Task: estimate the r²SCAN+rVV10 on rescaled r²SCAN geometries result for the V_Ni–C complex in Ni2Al3 (space group P-3m1, No. 164) (C next to 4 Al, including the vacancy's formation, C taken from CH4 with release of H2, removed Ni referred to the pure element) (remark: not checked against measurements).
Answer: solution energy (without zero-point energy) 5.15 eV and solution energy (with zero-point energy from r2SCAN) 4.55 eV

Task: estimate the r²SCAN+rVV10 result for the reaction Mg* + SiF4(g) → [1 Si in Mg's place, with 2 F adsorbed]* + MgF2(g) at a top Mg atom (originally bonded to 5 O) on bare MgO(100) (1.41 nm² cell) (remark: not checked against measurements).
Answer: reaction energy of the conversion 2.54 eV

Q: What does RPBE-D3//r²SCAN+rVV10 give for BH3 adsorbed on α-cristobalite SiO2(101) with 4.9 single silanols per nm² (coverage 0.61 per nm², intact) (remark: the same calculation in r2SCAN+rVV10 missed its lab check)?
A: The adsorption energy (against half a free B2H6 molecule) is 0.24 eV.

Task: estimate the ωB97X-D3(BJ) result for gaseous BiH3 (name: bismuth trihydride).
Answer: zero-point energy 0.500 eV

Q: What does harmonic transition-state theory on rev-vdW-DF2 give for the reaction W(C2H5)F5* + H* → WF5* + C2H6* on W(110) (remark: this method missed its lab check on barriers; only an estimate, as no saddle converged; a reactant or product has no intact minimum)?
A: The log10 of the backward rate constant in s⁻¹ (300 °C, per site at unit coverages) is 0.0.

Q: What does PBEsol give for an isolated Mo adatom on Mo(110) with 0.25 ML of Ru substituted into the surface layer (remark: the same calculation in r2SCAN+rVV10 missed its lab check on metal adatoms; the added element's arrangement is assumed)?
A: The adsorption energy from the free atom (negative if bound) is -6.097 eV.

Q: What does r²SCAN+rVV10 give for tetragonal (P42/nmc) HfO2 with Ti on 6.25% of the cation sites (clamped to the polar phase's (111) plane at -2% biaxial strain, in its own lowest orientation, one quasi-random Hf30Ti2O64 cell) (remark: the tetragonal cell is distorted, and is tetragonal only on average)?
A: The density is 9.963 g/cm³ and the effective polar phonon frequency is 286 cm-1.

Task: estimate the ωB97M-V//ωB97X-D3(BJ) result for gaseous WSF4 (name: tetrafluorosulfidotungsten) (remark: not checked against measurements).
Answer: vertical ionization energy 11.67 eV, adiabatic ionization energy 11.03 eV, vertical electron affinity 2.02 eV, adiabatic electron affinity 2.46 eV and anion vertical detachment energy 3.00 eV

Task: estimate the r²SCAN+rVV10 result for one Pt atom on free-standing monolayer h-BN with a four-atom hole (one N and its three neighbours) (where it lands, in a periodic sheet of 68 atoms).
Answer: highest filled level relative to the vacuum (on the atom's side) -6.00 eV and lowest empty level relative to the vacuum (on the atom's side) -5.45 eV

Task: estimate the ωB97M-V//r²SCAN+rVV10 result for Ta(NtBu)(NEt2)3 adsorbed on a free monolayer of MoS2 (coverage 0.72 per nm², intact) (remark: not checked against measurements).
Answer: adsorption energy (negative if bound) -1.26 eV

Q: What does LDA give for monoclinic P21/c HfO2 doped with 6.25% Ce on the cation sites (clamped to the polar phase's (001) plane at 0% biaxial strain, in its own lowest orientation, one quasi-random Hf30Ce2O64 cell) (remark: not checked against measurements)?
A: The shortest edge of the pseudocubic cell is 5.006 Å, the middle edge of the pseudocubic cell is 5.200 Å and the longest edge of the pseudocubic cell is 5.231 Å.

Q: What does ωB97M-V/SMD//B3LYP-D4 give for the reaction of the HF2⁻ anion with SiH(GeH3)F–GeH3 (model compound for SiGe) that cleaves the Si–Ge linkage in water (3 further explicit waters, etchant at 1 mol/L, associative path) (remark: this method missed its lab check; rough, as its top isn't a saddle; B3LYP-D4 and ωB97M-V disagree, so the saddle may be misplaced; ωB97M-V's barriers for Ge and SiGe are far above those from measured etch rates)?
A: The gas-phase electronic part of the Gibbs energy barrier at 25 °C is -56.2 kJ/mol, the continuum solvation part of the Gibbs energy barrier at 25 °C is 47.6 kJ/mol, the zero-point part of the Gibbs energy barrier at 25 °C is 2.3 kJ/mol, the thermal enthalpy part of the Gibbs energy barrier at 25 °C is 1.5 kJ/mol and the entropic (-TΔS) part of the Gibbs energy barrier at 25 °C is 50.9 kJ/mol.

Task: estimate the ωB97M(2) with measured sublimation enthalpies and rev-vdW-DF2's formation energy of the solid result for the reaction Ti(N(CH3)2)4(g) + 2 SiH3N(CH3)2(g) → TiSi2(s) + 6 CH3NCH2(g) + 6 H2(g) (remark: the same calculation in ωB97M-V missed its lab check).
Answer: reaction enthalpy at 298 K 6.55 eV

Task: estimate the PBEsol on r²SCAN geometries result for a single Ir atom inserted into an amorphous SiN:H network with 20 at.% H (charge 0, mean over cells) (remark: not checked against measurements; the glass is a bond-switching model; may be too low, as a lower state was found).
Answer: barrier to migrate 10 Å from its lowest site 3.51 eV

Task: estimate the CCSD(T)//PBE0-D3(BJ) result for the gas-phase reaction Sr(mmp)2 → Sr(mmp) + mmp (mmp: 1-methoxy-2-methyl-2-propoxo) (remark: not checked against measurements).
Answer: bond dissociation enthalpy at 298 K 451.2 kJ/mol

Task: estimate the rev-vdW-DF2 result for the band of the rock of NH2 bonded to Si (mixed with the rock of CH2 bonded to C and N; rock of CH3 bonded to C; the 3rd highest in wavenumber of 3 such; one mode per cell) at the reacting site after the step N-H* + Hf(NEtMe)4 → N-Hf(NEtMe)3* + HNEtMe on β-Si3N4(0001) with NH2 and NH coverages of 6.0 and 6.0 nm⁻² (1.5 nm² cell) (remark: not checked against measurements; the product may have lower forms).
Answer: infrared intensity (per cell, field normal to the surface) 0.1 km/mol